r2SCAN-L gives MoZrTi2Se7Te (Pm, no. 6) (remark: doubtful: it includes the strain energy of another functional's geometry) a ΔH_mix relative to Ti2Zr2Se7Te (Pm) and Ti2Mo2Se7Te (Pm) of 32.03 meV/atom.